First-principles data

C₁₆H₂₀MnN₈O₆ in P-1 by r²SCAN+rVV10 → field gradient Vzz (Mn) -1.62 ×10²¹ V/m², field gradient's asymmetry (Mn) 0.17, quadrupole coupling size (Mn) 12.9 MHz, highest NQR line (Mn) 3.85 MHz
LaNiCuGa₅ in Imm2 by r²SCAN → field gradient Vzz (La) 7.66 ×10²¹ V/m², field gradient's asymmetry (La) 0.38, quadrupole coupling size (La) 38.1 MHz, highest NQR line (La) 8.05 MHz, field gradient Vzz (Ni) -0.69 ×10²¹ V/m², field gradient's asymmetry (Ni) 0.35
TlSrMnBr5 in C2/c by r²SCAN+U+rVV10 → field gradient Vzz (Tl) 14.5 ×10²¹ V/m², field gradient's asymmetry (Tl) 0.30, field gradient Vzz (Sr) -5.15 ×10²¹ V/m², field gradient's asymmetry (Sr) 0.08, quadrupole coupling size (Sr) 37.9 MHz, highest NQR line (Sr) 6.32 MHz
La2Pt4InSi3 in P-4m2 by r²SCAN → field gradient Vzz (La) 7.39 ×10²¹ V/m², field gradient's asymmetry (La) 0.34, quadrupole coupling size (La) 36.8 MHz, highest NQR line (La) 7.79 MHz, field gradient Vzz (In) -9.48 ×10²¹ V/m², field gradient's asymmetry (In) 0.00
La₃Mn₂Ge₇ in Cmmm by r²SCAN → field gradient Vzz (Mn) -1.98 ×10²¹ V/m², field gradient's asymmetry (Mn) 0.50, quadrupole coupling size (Mn) 15.8 MHz, highest NQR line (Mn) 4.53 MHz
AgMg₂GaS₄ in I-42m by r²SCAN → field gradient Vzz (Ga) -0.69 ×10²¹ V/m², field gradient's asymmetry (Ga) 0.00, quadrupole coupling size (Ga) 2.87 MHz, highest NQR line (Ga) 1.44 MHz, field gradient Vzz (S) 7.56 ×10²¹ V/m², field gradient's asymmetry (S) 0.08
VMoAs₂ in Pmc2₁ by r²SCAN → field gradient Vzz (V) -1.71 ×10²¹ V/m², field gradient's asymmetry (V) 0.69, quadrupole coupling size (V) 2.15 MHz, highest NQR line (V) 0.438 MHz, field gradient Vzz (Mo) 5.95 ×10²¹ V/m², field gradient's asymmetry (Mo) 0.29
CaRhP in I41md by r²SCAN → field gradient Vzz (Ca) -0.75 ×10²¹ V/m², field gradient's asymmetry (Ca) 0.91, quadrupole coupling size (Ca) 0.740 MHz, highest NQR line (Ca) 0.145 MHz, field gradient Vzz (Rh) -6.87 ×10²¹ V/m², field gradient's asymmetry (Rh) 0.16
Ca2Pt3AlSi4 in P-4m2 by r²SCAN → field gradient Vzz (Ca) 1.54 ×10²¹ V/m², field gradient's asymmetry (Ca) 0.16, quadrupole coupling size (Ca) 1.52 MHz, highest NQR line (Ca) 0.324 MHz, field gradient Vzz (Al) -1.70 ×10²¹ V/m², field gradient's asymmetry (Al) 0.00
MgZn₂TeO₆ in C2/c by r²SCAN → field gradient Vzz (Mg) 2.97 ×10²¹ V/m², field gradient's asymmetry (Mg) 0.15, quadrupole coupling size (Mg) 14.3 MHz, highest NQR line (Mg) 4.27 MHz, field gradient Vzz (Zn) 6.11 ×10²¹ V/m², field gradient's asymmetry (Zn) 0.62
Ba5(PO4)3F in P63/m by r²SCAN → field gradient Vzz (P) 0.29 ×10²¹ V/m², field gradient's asymmetry (P) 0.07, field gradient Vzz (F) 0.117 ×10²¹ V/m², field gradient's asymmetry (F) 0.00
Cs₆SF₄ in Cmcm by r²SCAN+rVV10 → field gradient Vzz (S) -2.96 ×10²¹ V/m², field gradient's asymmetry (S) 0.09, quadrupole coupling size (S) 4.97 MHz, highest NQR line (S) 2.49 MHz
Pd₃Pt₃Ag₂ in C2/m by r²SCAN → field gradient Vzz (Ag) 2.57 ×10²¹ V/m², field gradient's asymmetry (Ag) 0.10
FeNi3Pd in P-1 by r²SCAN → field gradient Vzz (Fe) -1.16 ×10²¹ V/m², field gradient's asymmetry (Fe) 0.61
Ba₂AuZn in P4/mmm by r²SCAN → field gradient Vzz (Ba) 0.64 ×10²¹ V/m², field gradient's asymmetry (Ba) 0.00, quadrupole coupling size (Ba) 3.64 MHz, highest NQR line (Ba) 1.82 MHz, field gradient Vzz (Zn) 1.72 ×10²¹ V/m², field gradient's asymmetry (Zn) 0.00
CsMn(SeO₄)₂ in C2/m by r²SCAN → field gradient Vzz (Cs) -5.44 ×10²¹ V/m², field gradient's asymmetry (Cs) 0.26, quadrupole coupling size (Cs) 0.451 MHz, highest NQR line (Cs) 0.096 MHz, field gradient Vzz (Mn) -5.66 ×10²¹ V/m², field gradient's asymmetry (Mn) 0.29